[r²SCAN] orthorhombic Nb3N in Pnma, no. 62, Ni interstitial (Ni_i): binding energy of one added Ni atom = -0.47 eV, volume that one added Ni atom takes up = 12.0 Å³, change of the cell's net moment with one Ni atom added = 0.00 μB
[r²SCAN] ZnMoN2 in P63mc, interstitial Ni: binding energy of one added Ni atom = -2.98 eV, volume that one added Ni atom takes up = 7.9 Å³, change of the cell's net moment with one Ni atom added = 0.00 μB
[r2SCAN+rVV10] monoclinic Mg2ZnTe3 in Cc, no. 9, Ni interstitial (Ni_i): binding energy of one added Ni atom = -1.75 eV, volume that one added Ni atom takes up = 1.9 Å³, change of the cell's net moment with one Ni atom added = 0.00 μB
[r²SCAN] Fe5GeB2 in I4/mcm, interstitial Ni: binding energy of one added Ni atom = -1.92 eV, volume that one added Ni atom takes up = 13.5 Å³, change of the cell's net moment with one Ni atom added = 0.06 μB